{"compound": "low-density amorphous structure of InGaZnO4 at 4.75 grams per cubic centimetre", "system": "In atom (neighbours O at 2.00, 2.06, 2.12 and 2.13 Å; nearest metal In at 3.20 Å; 2.42 Å from the defect) at an O vacancy holding one H (charge 0; as H on metal; the missing O was bonded to 3 In; nearest metals In at 2.2 Å, In at 2.3 Å, In at 2.4 Å, Zn at 3.2 Å and In at 3.7 Å)", "method": "DFT-r2SCAN", "remark": "not checked against measurements; a learned potential made the glass; it may ionize in a larger cell; this method's Ga and In couplings were 30 to 70% too small in two measured radicals; the isotropic part lacks core polarization; this form is never the stable one in HSE06", "isotropic hyperfine constant A_iso of ¹¹⁵In [MHz]": -66.0, "¹¹⁵In hyperfine coupling tensor principal component (smallest in magnitude) [MHz]": -58.0, "principal ¹¹⁵In hyperfine coupling constant of intermediate magnitude [MHz]": -66.0, "principal ¹¹⁵In hyperfine coupling constant of greatest magnitude [MHz]": -73.0}
{"compound": "amorphous ternary oxide containing indium and gallium in a mole ratio of 1 to 2", "system": "In atom (neighbours O at 2.08, 2.12, 2.19, 2.21, 2.21 and 2.45 Å; nearest metal Ga at 3.28 Å; 5.79 Å from the defect) at an O vacancy holding one H (charge 0; as H on metal; the missing O was bonded to 1 In and 2 Ga; nearest metals Ga at 1.7 Å, Ga at 1.9 Å, Ga at 3.0 Å, Ga at 3.2 Å and In at 3.3 Å)", "method": "DFT-r2SCAN", "remark": "not checked against measurements; a learned potential made the glass; it may ionize in a larger cell; this method's Ga and In couplings were 30 to 70% too small in two measured radicals; the isotropic part lacks core polarization; this form is never the stable one in HSE06", "isotropic hyperfine constant A_iso of ¹¹⁵In [MHz]": 129, "¹¹⁵In hyperfine coupling tensor principal component (smallest in magnitude) [MHz]": 127, "principal ¹¹⁵In hyperfine coupling constant of intermediate magnitude [MHz]": 128, "principal ¹¹⁵In hyperfine coupling constant of greatest magnitude [MHz]": 132}
{"compound": "a-InGaZnO (In:Ga:Zn = 5:1:3)", "system": "In atom (neighbours O at 2.11, 2.16, 2.17, 2.18, 2.29 and 2.30 Å; nearest metal Zn at 3.25 Å; 5.13 Å from the defect) at an O vacancy with one H 2.3 Å away (charge 0; as H on metal; the missing O was bonded to 3 In and 1 Zn; the metals nearest to the vacant site are In at 1.9 Å, In at 2.0 Å, In at 2.7 Å, Zn at 2.7 Å and In at 3.4 Å)", "method": "HSE06 on r2SCAN geometries", "remark": "not checked against measurements; a learned potential made the glass; the structure isn't a minimum in HSE06; this method's Ga and In couplings were 30 to 70% too small in two measured radicals; the isotropic part lacks core polarization; this form is never the stable one in HSE06", "isotropic hyperfine constant A_iso of ¹¹⁵In [MHz]": 73.0, "¹¹⁵In hyperfine coupling tensor principal component (smallest in magnitude) [MHz]": 70.2, "principal ¹¹⁵In hyperfine coupling constant of intermediate magnitude [MHz]": 70.4, "principal ¹¹⁵In hyperfine coupling constant of greatest magnitude [MHz]": 78.5}
{"compound": "a-InGaZnO (In:Ga:Zn = 5:1:6)", "system": "In atom (neighbours O at 2.05, 2.05 and 2.14 Å; nearest metal Zn at 3.34 Å; 1.96 Å from the defect) with the most spin in its sphere at an O vacancy with one H 2.7 Å away (charge 0; as H on metal; the missing O was bonded to 2 In and 2 Zn; the metals nearest to the vacant site are In at 2.0 Å, Zn at 2.0 Å, In at 2.2 Å, Zn at 2.7 Å and Ga at 3.6 Å)", "method": "HSE06 on r2SCAN geometries", "remark": "not checked against measurements; a learned potential made the glass; this method's Ga and In couplings were 30 to 70% too small in two measured radicals; the isotropic part lacks core polarization; this form is never the stable one in HSE06", "isotropic hyperfine constant A_iso of ¹¹⁵In [MHz]": 4842, "¹¹⁵In hyperfine coupling tensor principal component (smallest in magnitude) [MHz]": 4720, "principal ¹¹⁵In hyperfine coupling constant of intermediate magnitude [MHz]": 4723, "principal ¹¹⁵In hyperfine coupling constant of greatest magnitude [MHz]": 5084}